YTaO4 (space group P21) was studied in r2SCAN, where its hole mass (harmonic mean over directions) equals 1.897 m_e. Within optB88-vdW, trigonal In₄Al₂P₃As₃ (space group P3m1) is found to have a hole mass (harmonic mean over directions) of 0.111 m_e. triclinic C₂₂H₃₂Se₄ (space group P1̄) (on the lattice of C22H32S4) was studied in r2SCAN+D3(BJ), where its hole mass (harmonic mean over directions) equals 1.352 m_e. Within PBEsol, beta-Mg₂V₂O₇ (+0.5% uniaxial strain along [010]) (remark: doubtful) is found to have a hole mass (harmonic mean over directions) of 2.478 m_e. Within r2SCAN+D3(BJ)-ATM, C12H12N2Te2 (space group P-1) (at 3 GPa) is found to have a hole mass (harmonic mean over directions) of 0.906 m_e. Within SOGGA, tetragonal Ba₂Lu₂O₅ (space group P4/mmm) is found to have a hole mass (harmonic mean over directions) of 1.521 m_e, a shear modulus (Hill average) of 26.93 GPa, a Young's modulus (Hill average) of 74.41 GPa, an elastic constant C11 of 152.5 GPa and an elastic constant C12 of 146.8 GPa. triclinic C₂₂H₁₂N₂O₂S (space group P1̄) (at 0.5 GPa) was studied in AK13 (remark: doubtful), where its hole mass (harmonic mean over directions) equals 8.570 m_e. Within PBEsol, monoclinic Sc₄AsP₃S₈Se₈ (space group C2) is found to have a hole mass (harmonic mean over directions) of 1.284 m_e. Within HSE06, cubic Ca₂UCdO₆ (space group Fm3̄m) (remark: doubtful) is found to have a hole mass (harmonic mean over directions) of 1.030 m_e. monoclinic PbGe₃SSe₃ (space group Cm) was studied in LMBJ (remark: doubtful), where its hole mass (harmonic mean over directions) equals 0.114 m_e. Within r2SCAN, tetragonal MgK₂SiSe₄ (space group I4̄2m) is found to have a hole mass (harmonic mean over directions) of 1.277 m_e. monoclinic Mg₃Y₂LuN₃O₃ (space group C2/m) (on the lattice of Mg3LuSc2N3O3) was studied in r2SCAN, where its hole mass (harmonic mean over directions) equals 0.296 m_e, its shear modulus (Hill average) equals 161.1 GPa, its Young's modulus (Hill average) equals 400.6 GPa, its Poisson's ratio (Hill average) equals 0.243 and its longitudinal speed of sound in a polycrystal equals 8.558 km/s. Within r2SCAN, trigonal SrInVF₆ (space group P312) is found to have a hole mass (harmonic mean over directions) of 3.026 m_e and a largest spin moment on one atom of 1.856 μB. Within WC, monoclinic Mg₂Cu₄SiGeS₆Se₂ (space group Cm) (at 5 GPa) is found to have a hole mass (harmonic mean over directions) of 0.498 m_e. Within r2SCAN, monoclinic MgSnP₂O₈ (space group C2/m) (+0.5% biaxial strain in the (010) plane) (remark: doubtful) is found to have a hole mass (harmonic mean over directions) of 2.050 m_e. tetragonal CsSrBi (space group P4/nmm) was studied in mBJ, where its hole mass (harmonic mean over directions) equals 1.292 m_e and its median energy of the optical transitions equals 3.601 eV. monoclinic HfGeSi₄N₈ (space group Pm) was studied in r2SCAN, where its hole mass (harmonic mean over directions) equals 1.298 m_e. monoclinic C₆H₂I₄ (space group P2₁/c) was studied in r2SCAN+D3(BJ), where its hole mass (harmonic mean over directions) equals 1.259 m_e. Within AM05, orthorhombic PbTiO₃ (space group Amm2) is found to have a hole mass (harmonic mean over directions) of 0.445 m_e. Within PBEsol, monoclinic Cd₆S₂SeTe₃ (space group Cm) (+2% biaxial strain in the (001) plane, other dimensions held) (remark: doubtful: the gap is so narrow that the bands may be inverted) is found to have a hole mass (harmonic mean over directions) of 0.116 m_e. Within r2SCAN, Ta3N5 (space group Cmcm) (+4.5% shear strain between [001] and [010]) (remark: doubtful) is found to have a hole mass (harmonic mean over directions) of 0.574 m_e. SrMn2O8 (space group P-3m1) was studied in HLE17 (remark: doubtful), where its hole mass (harmonic mean over directions) equals 3.717 m_e. rhombohedral Li₆UO₆ (space group R3̄m) (+2% biaxial strain in the (0001) plane) was studied in HSE06 (remark: doubtful), where its hole mass (harmonic mean over directions) equals 2.546 m_e. MgZnO2 (space group I-42d) (+1.5% biaxial strain in the (001) plane, other dimensions held) was studied in PBEsol, where its hole mass (harmonic mean over directions) equals 0.905 m_e, its energy relative to the unstrained cell equals 4.109 meV/atom and its mean in-plane stress, positive in tension equals 3.884 GPa.